Simulation summary

Compound	Method	Remark	Segregation energy from its most stable site in bulk Mo (negative if bound) [eV]
F diffusion along the Σ5 (001) twist grain boundary in bcc Mo	r²SCAN	this method missed its lab check	-2.46